Computed values

InAlPSb in No. 160, uniaxial strain ε = -1% along [11-20]
functional: DFT-PBE
E_strain: 0.703 meV per atom
uniaxial stress σ (positive in tension): -0.799 GPa

ordered NiP0.5As0.5 in No. 187, (0001) biaxial strain, ε = +3%
functional: PET-OMAD-S (machine-learned potential)
E_strain: 16.62 meV per atom
average in-plane stress (tensile positive): 6.606 GPa

WMoN2 in P63/mmc, +1.5% biaxial strain in the (0001) plane, other dimensions held
functional: PET-OMat-S (machine-learned potential)
E_strain: 12.11 meV per atom
average in-plane stress (tensile positive): 12.24 GPa

ordered Sn0.1Si0.4Ge0.5 in No. 119, uniaxial strain ε = +0.5% along [110]
functional: DFT (LDA)
E_strain: 0.184 meV per atom
uniaxial stress σ (positive in tension): 0.543 GPa

WTiAl10 in No. 149, uniaxial strain ε = -2% along [0001]
functional: DFT-PBEsol
E_strain: 4.216 meV per atom
uniaxial stress σ (positive in tension): -4.000 GPa

WSiC2 in P3m1, +3% shear strain between [1-100] and [0001]
functional: PET-OMat-S (machine-learned potential)
E_strain: 1.440 meV per atom
shearing stress: 1.016 GPa

calcium difluoride in No. 225, ε = +3% along [001], all other strain components zero
functional: revPBE+D3(BJ)
E_strain: 5.805 meV per atom
uniaxial stress σ (positive in tension): 4.234 GPa

SnSi2O6 in No. 21, biaxially strained by +4.5% in the (001) plane, cell otherwise fixed
functional: PET-OMat-S (machine-learned potential)
E_strain: 38.51 meV per atom
average in-plane stress (tensile positive): 7.954 GPa

TiWN in No. 156, ε = +3% along [0001], all other strain components zero
functional: PET-OMAD-S (machine-learned potential)
E_strain: 12.05 meV per atom
uniaxial stress σ (positive in tension): 10.62 GPa

Ta2MoReS8 in No. 8, (100) biaxial strain, ε = +2.4%
functional: PBE+D3(BJ)
E_strain: 15.45 meV per atom
average in-plane stress (tensile positive): 5.877 GPa

Sc4CuAgAl2 in P4/mmm, -1% biaxial strain in the (001) plane
functional: MACE-MPA-0 (machine-learned potential)
E_strain: 1.086 meV per atom
average in-plane stress (tensile positive): -0.877 GPa

TiTaAl6 in P4/mmm, +1% biaxial strain in the (001) plane
functional: PET-MAD-S 1.6 (machine-learned potential)
E_strain: 2.656 meV per atom
average in-plane stress (tensile positive): 2.662 GPa